At the r²SCAN level, ScRh2Si2(001) [I4/mmm] (remark: on the Sc side of (001), next to Sc and Si) shows a dissociation barrier of adsorbed H2 (r2SCAN) of 0.50 eV, a dissociative adsorption barrier of gas-phase H2 (r2SCAN) of 0.32 eV and a r2SCAN transition-state energy for H2 dissociation of 0.32 eV.

At the r²SCAN level, YZrPd2(011) [Amm2] shows a γ_surf of 1.46 J/m2.